First-principles data

According to DFT (PBEsol), Te substituting for I (3-fold site) in Zr6CI12 (R-3) (1 in 24) has a substitution energy of 0.5 eV.

At the HSE06 hybrid DFT level, a Cu substitutional on Ni in ScNi₂B (P3₂12) (1/18 substitution) (remark: doubtful: it includes the strain energy of another functional's geometry) shows a substitution energy of 0.9 eV.

At the SG4 level, a Cd substitutional on Bi in MgCu₄Bi (F4̄3m) (1/4 substitution) (remark: doubtful) shows a substitution energy of -0.7 eV.

At the r2SCAN meta-GGA level, Cr substituting for In in PtIn2 (Fm-3m) (1 in 16) (remark: doubtful: a missing or small moment may come from starting with too little spin, or none) shows a substitution energy of 2.9 eV.

According to HSE06 hybrid DFT, a Na substitutional on Ag in Ti₂Ag (I4/mmm) (1/9 substitution) has a substitution energy of 1.7 eV.

At the r²SCAN+SOC level, a Nb substitutional on vanadium (next to 4 Al and 8 V) in V₅Al₃ (C2/m) (1/20 substitution) (remark: doubtful: it includes the strain energy of another functional's geometry) shows a substitution energy of 0.1 eV.

At the DFT (PBEsol) level, a Ga substitutional on Al (site 1 of 2) in CuAl₃ (I4/mmm) (1/24 substitution) shows a substitution energy of 0.0 eV.

At the r²SCAN+D3(BJ) level, a Pb substitutional on S in GaS (R3̄m) (1/14 substitution) shows a substitution energy of 3.9 eV.

At the PET-OMAD-S (machine-learned potential) level, Si substituting for S (site 3 of 4) in 6R-TaS2 (R3m) (1 in 16) (remark: doubtful: it includes the strain energy of another functional's geometry) shows a substitution energy of 3.4 eV.

According to r²SCAN+SOC, a Sr substitutional on Ba in BaAu₂O₂ (Fddd) (1/6 substitution) has a substitution energy of 0.2 eV.

According to DFT (PBEsol), an Ag substitutional on Pt (site 1 of 2) in Ti₆Pt₇Al₁₆ (Fm3̄m) (1/7 substitution) has a substitution energy of 2.9 eV.

According to mBEEF, a Sb substitutional on S (next to 3 Re) in TaRe₃S₄Te₄ (R3m) (1/16 substitution) has a substitution energy of 1.6 eV.